At the ωB97M-V on a saddle from the learned potential OrbMol-v2 level, the gas-phase ligand exchange PtH(MeCp)(CH3)2 + SiH4 → PtH2(MeCp)(CH3) + SiH3CH3 (remark: not checked against measurements; DFT didn't confirm this saddle) shows a transition-state electronic energy relative to the separated reactants (singlet path) of 160.9 kJ/mol. At the PBE0-D3(BJ) on a saddle from the learned potential OrbMol-v2 level, the gas-phase ligand exchange Mo(CH2CHCH2)Cp(CO)2 + SiH2I2 → MoCpI(CO)2 + SiH2ICH2CHCH2 (remark: not checked against measurements; DFT didn't confirm this saddle) shows a transition-state electronic energy relative to the separated reactants (singlet path) of 106.3 kJ/mol. At the PBE0-D3(BJ) on a saddle from the learned potential OrbMol-v2 level, the homogeneous gas-phase protolytic reaction between IrClF5 and HCl producing IrCl2F4 and HF (remark: not checked against measurements; DFT didn't confirm this saddle; strong spin-orbit coupling is left out) shows a transition-state electronic energy relative to the separated reactants (quartet path, step 1 of 2) of 19.7 kJ/mol. At the ωB97M-V on a saddle from the learned potential OrbMol-v2 level, the gas-phase reaction MoOCl4 + Si(OH)3(Si(OH)3) → MoO(Si(OH)3)Cl3 + SiCl(OH)3 (second reactant: a molecular model of an oxygen vacancy, which is an Si-Si bond; surface modeled: silica) (remark: not checked against measurements; DFT didn't confirm this saddle) shows a transition-state electronic energy relative to the separated reactants (singlet path) of 100.3 kJ/mol. According to PW6B95-D3(BJ) on a saddle from the learned potential OrbMol-v2, the gas-phase oxidative addition NbHCp2 + SiH2Cl2 → NbH(SiH2Cl)Cp2Cl (remark: not checked against measurements; DFT didn't confirm this saddle) has a transition-state electronic energy relative to the separated reactants (triplet path) of 110.9 kJ/mol. At the r2SCAN-D4 on a saddle from the learned potential OrbMol-v2 level, the gas-phase ligand exchange TaCp(CO)4 + Al(CH3)3 → Ta(CH3)(CO)4 + Al(CH3)2Cp (remark: not checked against measurements; DFT didn't confirm this saddle) shows a transition-state electronic energy relative to the separated reactants (singlet path) of 255.2 kJ/mol. At the r2SCAN-D4 on a saddle from the learned potential OrbMol-v2 level, the gas-phase protolysis Pt(NH2)F5 + NH3 → Pt(NH2)2F4 + HF (remark: not checked against measurements; DFT didn't confirm this saddle; strong spin-orbit coupling is left out) shows a transition-state electronic energy relative to the separated reactants (singlet path) of -13.9 kJ/mol. According to r2SCAN-D4 on a saddle from the learned potential OrbMol-v2, the gas-phase oxidative addition CuCp + CH4 → CuH(CH3)Cp (remark: not checked against measurements; DFT didn't confirm this saddle) has a transition-state electronic energy relative to the separated reactants (triplet path) of 234.4 kJ/mol.